DFT results

freestanding (111)-oriented film of cubic HfO2 (P-43m, 2 cation layers thick), bare surfaces
functional: r2SCAN+rVV10
remark: not checked against measurements; the film left that phase as it relaxed, and what it became depends on the search
mean bond length in cation layer 1 (counted from the surface, mean of both faces): 2.173 Å

Pca2_1 ZrO2 (111) slab in vacuum (4 cation layers), polar along c, 1×2 lateral cell, O²⁻ excess on the positive face and equal deficit on the negative face, each 1 per 92 Å²
functional: r2SCAN+rVV10
remark: not checked against measurements
mean bond length in cation layer 1 (counted from the polarization's positive face): 2.109 Å
mean bond length in cation layer 2 (counted from the polarization's positive face): 2.150 Å
mean bond length in cation layer 3 (counted from the polarization's positive face): 2.148 Å
mean bond length in cation layer 4 (counted from the polarization's positive face): 2.113 Å

unsupported 7-cation-layer Hf0.5Zr0.5O2 (100) slab cleaved from the monoclinic P21/c phase, layered order with Hf and Zr each on every other plane, no surface passivation
functional: r2SCAN+rVV10
remark: not checked against measurements
mean bond length in cation layer 1 (counted from the face with the higher vacuum level): 2.078 Å
mean bond length in cation layer 2 (counted from the face with the higher vacuum level): 2.130 Å
mean bond length in cation layer 3 (counted from the face with the higher vacuum level): 2.135 Å
mean bond length in cation layer 4 (counted from the face with the higher vacuum level): 2.135 Å
mean bond length in cation layer 5 (counted from the face with the higher vacuum level): 2.133 Å
mean bond length in cation layer 6 (counted from the face with the higher vacuum level): 2.148 Å

a free-standing (112) film of 6 cation layers cut from anatase (I41/amd) TiO2, with 3 H2O taken up on each face per 29 Å² cell
functional: r2SCAN+rVV10
remark: not checked against measurements
mean bond length in cation layer 1 (counted from the surface, mean of both faces): 1.926 Å
mean bond length in cation layer 2 (counted from the surface, mean of both faces): 1.943 Å
mean bond length in cation layer 3 (counted from the surface, mean of both faces): 1.945 Å